Calculated properties

ordered AgIn0.5Al0.5Te2 [P2221]
functional: r²SCAN
bulk modulus B_0: 44 GPa

Al3 Li2 O6 Pt1 [R-3m]
functional: GGA-PBEsol
bulk modulus B_0: 168 GPa